Sr-Pt-Ag compound Sr5Pt2Ag (space group I4/mcm, No. 140) by r2SCAN meta-GGA → nearest neighbours (Pt–Pt) 2.88 Å, nearest neighbours (Sr–Pt) 3.15 Å, nearest neighbours (Sr–Ag) 3.54 Å
SiO2 (space group R-3) by r2SCAN meta-GGA → nearest neighbours (Si–O) 1.61 Å
KSbO2 (space group C2/c, No. 15) by r2SCAN meta-GGA → nearest neighbours (Sb–O) 1.97 Å, nearest neighbours (K–O) 2.66 Å
P (space group Pm, No. 6) by r²SCAN+rVV10 → nearest neighbours (P–P) 2.20 Å
lanthanum palladium germanide (LaPd2Ge) (space group Pnma, No. 62) by r2SCAN meta-GGA → nearest neighbours (Pd–Ge) 2.57 Å, nearest neighbours (La–Pd) 3.05 Å
MnCl2·2H2O (space group C2/m, No. 12) by r²SCAN+U+rVV10 → nearest neighbours (O–H) 0.97 Å, nearest neighbours (Mn–O) 2.13 Å, nearest neighbours (H–Cl) 2.22 Å
wesselsite (CuSrSi4O10) by r2SCAN meta-GGA → nearest neighbours (Si–O) 1.59 Å, nearest neighbours (Cu–O) 1.92 Å, nearest neighbours (Sr–O) 2.53 Å
calcium scandium telluride (CaSc2Te4) (space group P2/m, No. 10) by r²SCAN+rVV10 → nearest neighbours (Sc–Te) 2.87 Å, nearest neighbours (Ca–Te) 3.09 Å
silver magnesium gallium telluride (AgMgGaTe3) (space group Cm, No. 8) by r²SCAN+rVV10 → nearest neighbours (Ga–Te) 2.57 Å, nearest neighbours (Ag–Te) 2.76 Å, nearest neighbours (Mg–Te) 2.76 Å
strontium aluminum tantalum oxide (SrAlTaO5) (space group C2/c, No. 15) by r2SCAN meta-GGA → nearest neighbours (Al–O) 1.77 Å, nearest neighbours (Ta–O) 1.95 Å, nearest neighbours (Sr–O) 2.44 Å
BiSiTe3 (space group R-3, No. 148) by r²SCAN+rVV10 → nearest neighbours (Si–Si) 2.31 Å, nearest neighbours (Si–Te) 2.52 Å, nearest neighbours (Bi–Te) 3.16 Å
Al2Ga2GeO8 (space group C2/m, No. 12) by r2SCAN meta-GGA → nearest neighbours (Ga–O) 1.81 Å, nearest neighbours (Ge–O) 1.84 Å, nearest neighbours (Al–O) 1.86 Å
yttrium platinum nitride (Y2PtN2) (space group I4/mmm, No. 139) by r2SCAN meta-GGA → nearest neighbours (Pt–N) 2.10 Å, nearest neighbours (Y–N) 2.29 Å
GdY3O6 (space group C2) by r2SCAN meta-GGA → nearest neighbours (Y–O) 2.25 Å, nearest neighbours (Gd–O) 2.27 Å
ZrTi3N4 (space group Cmmm) by r2SCAN meta-GGA → nearest neighbours (Ti–N) 2.11 Å, nearest neighbours (Zr–N) 2.22 Å
Gd2SCl4 (space group C2/c, No. 15) by r2SCAN meta-GGA → nearest neighbours (Gd–Cl) 2.74 Å, nearest neighbours (Gd–S) 2.76 Å